Calculated properties

Within TASK on r²SCAN geometries, ZnO:Bi (P6_3mc, N_Bi = 5.9×10²⁰ cm⁻³, substitutional on 1.39% of the Zn sublattice) (periodically repeated neutral dopants, lattice constants fixed at the undoped r2SCAN values, no SOC) (remark: not checked against measurements) is found to have a mean position of the Bi p level within the conduction band, referenced to E$_v$ of 4.14 eV, a bottom of the Bi p level in the conduction band (above the valence band edge) of 4.10 eV, a maximum energy of the Bi p level in the conduction band, relative to the valence band maximum of 4.23 eV, a Bi p-level occupancy in the conduction band of 0.0 % and a share on Bi of the Bi p level in the conduction band of 31 %.